Computed values

- Ti₃Ta₂Ru₄Co (P4mm, No. 99), neutral Ti on the Ta site (Ti_Ta) (site 1 of 2), 40-site supercell, all Δμ = 0 relative to the elemental phases: PBEsol formation energy E_f -0.9 eV
- Ca₂IrPt₃Si₄ (P-4m2, No. 115), neutral interstitial N (Nᵢ), 30-site supercell, all Δμ = 0 relative to the elemental phases: r2SCAN+SOC (remark: doubtful: it includes the strain energy of another functional's geometry) formation energy E_f 1.0 eV
- TaW₂MoSe₈ (P-6m2, No. 187), neutral Se vacancy defect (Vac_Se) (site 1 of 4), 36-site supercell, all Δμ = 0 relative to the elemental phases: r2SCAN+rVV10 formation energy E_f 3.3 eV
- AgSnSb (F-43m, No. 216), neutral Sb vacancy defect (Vac_Sb), 24-site supercell, all Δμ = 0 relative to the elemental phases: TM (remark: doubtful: the cell isn't fully relaxed) formation energy E_f 1.1 eV
- MnSb₄Se₇ (C2/m, No. 12), neutral Sb vacancy defect (Vac_Sb) (6-fold site), 36-site supercell, all Δμ = 0 relative to the elemental phases: r2SCAN+rVV10 (remark: not the ground state; doubtful: it includes the strain energy of another functional's geometry) formation energy E_f 2.1 eV
- LiScTi₂O₆ (R3, No. 146), neutral Li vacancy defect (Vac_Li), 40-site supercell, all Δμ = 0 relative to the elemental phases: HSE06 (remark: doubtful: it includes the strain energy of another functional's geometry) formation energy E_f 6.2 eV
- HfRh₃Ge₂ (P6₃/mmc, No. 194), neutral Hf on the Rh site (Hf_Rh) (14-fold site), 36-site supercell, all Δμ = 0 relative to the elemental phases: PBEsol formation energy E_f 0.6 eV
- CsC (P31m, No. 157), neutral Cs vacancy defect (Vac_Cs) (site 2 of 2), carbon-rich, 36 atoms/cell: r2SCAN (remark: doubtful: the cell isn't fully relaxed) formation energy E_f 3.0 eV